Simulation summary

Formula	Space group	Theory	Remark	E_form [eV per atom]
PbTlI2Br	Pmmm	AM05	doubtful: it includes the strain energy of another functional's geometry	-0.66